When Na2ZrGeSe4 (P2/m) is calculated with a learned potential, which relaxed it where DFT didn't, the relaxed volume (MLIP only) is 22.99 Å^3/atom, the formation energy (MLIP relaxation, no DFT) is -1.179 eV atom⁻¹ and the energy above the hull after geometry optimization with a machine-learning force field alone is 22 meV atom⁻¹. We ran a learned potential, which relaxed it where DFT didn't on LiCo5Ge6 (P6/mmm) and found that its relaxed volume (MLIP only) is 13.98 Å^3/atom, its formation energy (MLIP relaxation, no DFT) is 0.089 eV atom⁻¹ and its energy above the hull after geometry optimization with a machine-learning force field alone is 346 meV atom⁻¹. When TiF₃ (I4₁32) is calculated with a learned potential, which relaxed it where DFT didn't, the relaxed volume (MLIP only) is 21.80 Å^3/atom, the formation energy (MLIP relaxation, no DFT) is -3.417 eV atom⁻¹ and the energy above the hull after geometry optimization with a machine-learning force field alone is 156 meV atom⁻¹. We ran the learned potential PET-MAD, at its own relaxed structure and not DFT's on BaBi2 (I4/mmm) and found that its relaxed volume (MLIP only) is 40.48 Å^3/atom, its formation energy (MLIP relaxation, no DFT) is -0.689 eV atom⁻¹ and its energy above the hull after geometry optimization with a machine-learning force field alone is 128 meV atom⁻¹. We ran the learned potential PET-MAD, at its own relaxed structure and not DFT's on ScCuTeSe₃ (P2₁) and found that its relaxed volume (MLIP only) is 23.70 Å^3/atom, its formation energy (MLIP relaxation, no DFT) is -0.704 eV atom⁻¹ and its energy above the hull after geometry optimization with a machine-learning force field alone is 189 meV atom⁻¹. We ran a learned potential, which relaxed it where DFT didn't on CuPt₂Zr (P6₃/mmc) and found that its relaxed volume (MLIP only) is 16.42 Å^3/atom, its formation energy (MLIP relaxation, no DFT) is -0.737 eV atom⁻¹ and its energy above the hull after geometry optimization with a machine-learning force field alone is 121 meV atom⁻¹. We ran a learned potential, which relaxed it where DFT didn't on Ti2MoB6C (R-3m) and found that its relaxed volume (MLIP only) is 8.35 Å^3/atom, its formation energy (MLIP relaxation, no DFT) is -0.584 eV atom⁻¹ and its energy above the hull after geometry optimization with a machine-learning force field alone is 172 meV atom⁻¹. We ran the learned potential PET-MAD, at its own relaxed structure and not DFT's on Ir₃Sc₂Si₂ (R3̄m) and found that its relaxed volume (MLIP only) is 17.56 Å^3/atom, its formation energy (MLIP relaxation, no DFT) is -0.673 eV atom⁻¹ and its energy above the hull after geometry optimization with a machine-learning force field alone is 466 meV atom⁻¹. When RuMg₆GdLi₂ (P4/mmm) is calculated with a learned potential, which relaxed it where DFT didn't, the relaxed volume (MLIP only) is 20.86 Å^3/atom, the formation energy (MLIP relaxation, no DFT) is -0.058 eV atom⁻¹ and the energy above the hull after geometry optimization with a machine-learning force field alone is 32 meV atom⁻¹. We ran the learned potential PET-MAD, at its own relaxed structure and not DFT's on half-Heusler ZnNaSb (F4̄3m) and found that its relaxed volume (MLIP only) is 22.89 Å^3/atom, its formation energy (MLIP relaxation, no DFT) is -0.384 eV atom⁻¹ and its energy above the hull after geometry optimization with a machine-learning force field alone is 51 meV atom⁻¹. We ran a learned potential, which relaxed it where DFT didn't on BiCr2AsO6 (R3) and found that its relaxed volume (MLIP only) is 13.61 Å^3/atom, its formation energy (MLIP relaxation, no DFT) is -1.811 eV atom⁻¹ and its energy above the hull after geometry optimization with a machine-learning force field alone is 20 meV atom⁻¹. We ran the learned potential PET-MAD, at its own relaxed structure and not DFT's on ZrMgAgF₇ (P1̄) and found that its relaxed volume (MLIP only) is 11.96 Å^3/atom, its formation energy (MLIP relaxation, no DFT) is -3.429 eV atom⁻¹ and its energy above the hull after geometry optimization with a machine-learning force field alone is 7 meV atom⁻¹.